DFT results

Task: estimate the r2SCAN+rVV10 result for a C atom (in C9H21O3Ti; bonded to 3 H and C; C-C 1.52 Å; one of 2 alike) of the adsorbed product of the step Ti(OiPr)4 → Ti(OiPr)3* + OiPr* on bare w-ZnO(10-10) (coverage 0.75 per nm²) (remark: the product may have lower forms).
Answer: length of the C–H bond 1.09 Å and vertical offset Δz from the highest non-H atom of the pre-adsorption surface 4.2 Å

Q: What does r2SCAN+rVV10 give for the reaction Zr* + 4 F* + NH3(g) → Zr vacancy + ZrF3(NH2)(g) + HF(g) at a top Zr atom (originally bonded to 6 F; already out on the surface, 6.4 Å from its lattice site) on fluorinated m-ZrO2(-111) with 18.0 F/nm² (in a rebuilt form of the surface, 1.33 nm² cell) (remark: this method missed its lab check on which materials etch; the surface has many rebuilt forms, and lower ones may exist; the surface is metastable, as it has a lower form)?
A: The energy change of the overall reaction per etched atom is 3.79 eV.

Q: What does PBEsol on HSE06 geometries give for a Si dangling bond (backed by three O) with added OH (charge 0; 4.5 Å into the amorphous SiO2 from the interface; nearest its centre are O at 0.5 Å, H at 1.0 Å and Si at 1.3 Å) in a stack of SiO2/Si0.75Ge0.25(110) strained to Si (remark: atoms' shifts narrowly missed their lab check; one small model of the interface)?
A: The initial-state shift in the 1s binding energy of one oxygen atom caused by the defect centered 3.7 Å away is -0.04 eV, the initial-state shift in the 2p binding energy of one silicon atom caused by the defect centered 3.8 Å away is -0.08 eV, the initial-state shift in the 2p binding energy of one silicon atom caused by the defect centered 3.9 Å away is 0.17 eV, the initial-state shift in the 1s binding energy of one oxygen atom caused by the defect centered 3.9 Å away is 0.09 eV, the initial-state shift in the 2p binding energy of one silicon atom caused by the defect centered 4.0 Å away is -0.06 eV and the initial-state shift in the 1s binding energy of one oxygen atom caused by the defect centered 4.0 Å away is -0.08 eV.

Q: What does r2SCAN give for Be on Al's site in YAl3N4 [Cm] (an ordered alloy, on the 2a site with 4 N neighbours at a mean 1.92 Å) (remark: this charge state isn't settled)?
A: The d_NN(Be–N) at q = +3 is 1.63 Å, the Δr(Be) from the lattice site, q = +3 is 0.43 Å, the d_NN(Be–N) at q = +2 is 1.66 Å, the Δr(Be) from the lattice site, q = +2 is 0.35 Å, the d_NN(Be–N) at q = 0 is 1.62 Å and the Δr(Be) from the lattice site, q = 0 is 0.77 Å.

Task: estimate the ωB97X-D3(BJ) result for the transition state of the gas-phase ligand exchange Mo(N(CH3)2)4 + Al(CH3)3 → Mo(N(CH3)2)3(CH3) + Al(N(CH3)2)(CH3)2 (singlet path).
Answer: imag. freq. (abs. value) 58 cm^-1 and sum of Hirshfeld atomic charges Σq over the fragment from reactant 1 0.06 e

Q: What does r2SCAN+rVV10 give for an O vacancy near the interface of amorphous Al2O3 on monolayer WSe2 (1.7 Å into the amorphous Al2O3 from interface 1) (remark: one site in one model; one charge is only metastable; the same calculation in HSE06 missed its lab check)?
A: The (+1/0) charge transition level above the VBM of monolayer WSe2 is -0.11 eV.

Task: estimate the DD-r2SCAN result for the point defect Tc_Si in c-Si (net spin 2 μB at charge +1 and 1 μB at charge 0).
Answer: configuration coordinate displacement ΔQ for the +1/0 transition 0.69 amu^½ Å and largest single-atom relaxation between charge states +1 and 0 0.05 Å

Task: estimate the PBEsol on HSE06 geometries result for S on N's site next to a vacancy of N in wurtzite AlN [P63mc] (charge -1, spin 1/2, about C1 symmetry, nucleus: Al with 2 N at 1.97 to 2.00 Å, 1 S at 2.33 Å and 1 Al at 2.45 Å, 2.81 Å from the atom with the most spin).
Answer: ²⁷Al C_Q -8.04 MHz and net spin within the atom's Voronoi cell 0.175 electrons